{"formula": "MoPd2Cu", "sg": "I4/mmm", "xc": "vdW-DF-C09", "DOS within ~0.2 eV of E_F [states/eV per atom]": 0.819, "⟨v_F⟩ [10⁵ m/s]": 2.926}
{"formula": "Ce2NNiZn", "sg": "P4/mmm", "xc": "MACE-MPA-0 (machine-learned potential)", "VRH shear modulus G [GPa]": 26.81, "Young's modulus (Voigt–Reuss–Hill average) [GPa]": 72.94, "elastic stiffness c11 [GPa]": 162.3, "elastic stiffness c12 [GPa]": 54.66, "elastic stiffness c13 [GPa]": 54.15, "elastic stiffness c33 [GPa]": 134.3}
{"formula": "NiPt7", "sg": "I4/mmm", "xc": "r2SCAN meta-GGA", "remark": "not the ground state", "DOS within ~0.4 eV of E_F [states/eV per atom]": 1.340, "frequency of the highest optical mode at Γ in the computed cell [1/cm]": 207.4, "maximum spin magnetic moment on a single atom [Bohr magnetons]": 1.090}
{"formula": "F4Ge", "sg": "C2/c", "xc": "r2SCAN+D3(BJ)", "average electron effective mass [m₀]": 0.70}
{"formula": "As2GeO8Pb", "sg": "C2/m", "case": "in the unit cell of BaGeAs2O8", "xc": "r2SCAN meta-GGA", "VRH shear modulus G [GPa]": 39.32, "Young's modulus (Voigt–Reuss–Hill average) [GPa]": 96.81, "Poisson's ratio (Hill)": 0.231, "polycrystalline longitudinal sound velocity [km s⁻¹]": 4.521, "v_t (polycrystal) [km s⁻¹]": 2.674}
{"formula": "BAl3AsSb3", "sg": "P3m1", "xc": "PET-OMat-S (machine-learned potential)", "lowest q = 0 optical phonon frequency ν_opt (minus sign if imaginary) [1/cm]": 37.29}
{"formula": "BaCaO6Ru2", "sg": "P3m1", "xc": "SevenNet-0 (machine-learned potential)", "E_f [eV/atom]": -1.75}
{"formula": "MgMnCoPt", "sg": "P-43m", "xc": "HSE06 hybrid DFT", "remark": "doubtful: it includes the strain energy of another functional's geometry", "E_f [eV/atom]": -0.39}
{"formula": "GaLiSe2", "sg": "Ibam", "xc": "rev-vdW-DF2", "E_f [eV/atom]": -0.82}
{"formula": "Cl4Na2Sn", "sg": "Cmmm", "xc": "DFT (PBEsol)", "bulk elastic modulus [GPa]": 15}
{"formula": "C6H4ClNO2", "sg": "P-1", "case": "pressurized to 4.5 GPa", "xc": "HSE06+D3", "average electron effective mass [m₀]": 1.03}
{"formula": "NiAs-type TeTi", "sg": "P6_3/mmc", "xc": "HSE06 hybrid DFT", "DOS within ~0.2 eV of E_F [states/eV per atom]": 0.423, "⟨v_F⟩ [10⁵ m/s]": 2.740}
{"formula": "MoNb5Si2", "sg": "P-4m2", "xc": "PET-OMat-S (machine-learned potential)", "lowest q = 0 optical phonon frequency ν_opt (minus sign if imaginary) [1/cm]": 69.48}
{"formula": "MgZnO2", "sg": "I-42d", "case": "+1.5% biaxial strain in the (001) plane", "xc": "DD-RSH-CAM", "calculated band gap [eV]": 5.26, "observed": "Mg0.5Zn0.5O (alloy): band gap 4.5 eV (film, metastable solid solution)"}
{"formula": "Pt5Ni2", "sg": "I4/mmm", "case": "+1.5% uniaxial strain along [110]", "xc": "PBEsol+DMFT", "maximum dynamically screened moment of a d shell in the paramagnetic state [Bohr magnetons]": 0.347, "max. instantaneous d moment [Bohr magnetons]": 1.041, "quasiparticle mass enhancement": 1.411}
{"formula": "Au3Ca2Cd2Pd", "sg": "P3m1", "case": "in the unit cell of Ca2PdAu3In2", "xc": "HSEsol+SOC", "calculated band gap [eV]": 0.00}